When the Te 3d5/2 core level of AgInTe2 (space group I-42d) is calculated with HSE, the binding energy with respect to the top of the valence band is 569.29 eV.